First-principles data

With TASK, we obtain for a V_N–2H complex near the Al2SiO5/GaN(0001) interface (1.5 Å into the GaN from its (0001) gallium-face interface with Al2SiO5 (interface 1)) (remark: one site in one model; a metastable level in HSE06; the defect moves or rebonds away from this site; includes a wider rearrangement of the stack; the same calculation in HSE06 missed its lab check) a transition level above valence band of GaN (+3/+2) of 2.08 eV.
Calculations on interstitial O near the interface of HfO2 on GaN(0001) (0.5 Å into the GaN from interface 1, the Ga face, (0001), of GaN against HfO2, bonded to 4 Ga at charge +1, bonded to 1 Ga + 1 Hf + 1 N at charge 0) with HISS (remark: one site in one model; includes a wider rearrangement of the stack; the defect moves or rebonds away from this site; its depth differs with its charge; the same calculation in HSE06 missed its lab check) yield a transition level above valence band of GaN (+1/0) of 1.74 eV.
With hybrid DFT (HSE06), we obtain for V_N near the SiO2/GaN interface on the polar faces of GaN (0.7 Å into GaN from interface 2, N-face GaN (000-1) / SiO2, mixed 3 Ga, 1 Si coordination) (remark: one site in one model; the defect moves or rebonds away from this site; includes a wider rearrangement of the stack; this method missed its lab check) a transition level above valence band of GaN (+3/+1) of 1.27 eV, a transition level below conduction band of GaN (+3/+1) of 1.94 eV, a transition level above valence band of amorphous SiO2 (+3/+1) of 2.32 eV and a transition level below conduction band of amorphous SiO2 (+3/+1) of 5.15 eV.
Calculations on C on Ga's site with added H near the interface of Al2O3 on GaN(0001) (5.9 Å into the GaN from its (0001) gallium-face interface with Al2O3 (interface 1)) with TASK (remark: one site in one model; the passivant doesn't stay bonded at the defect; the same calculation in HSE06 missed its lab check) yield a transition level above valence band of GaN (+2/0) of 1.80 eV.
With hybrid DFT (HSE06), we obtain for O on N's site with added H near the interface of Si3N4 on the polar faces of GaN (6.0 Å into the GaN from its (000-1) nitrogen-face interface with Si3N4 (interface 2)) (remark: one site in one model; one charge is only metastable; this method missed its lab check) a transition level above valence band of GaN (+2/+1) of 4.00 eV.
With HISS, we obtain for a missing aluminum atom near the interface of Al0.25Ga0.75N coherently grown on GaN(0001) (Al0.25Ga0.75N side of interface 2, which is the N-polar (000-1) face of GaN, 6.1 Å in, 4 N nearest neighbours) (remark: one site in one model; not converged with the cell's size; the same calculation in HSE06 missed its lab check) a transition level above valence band of GaN (-2/-3) of 2.51 eV.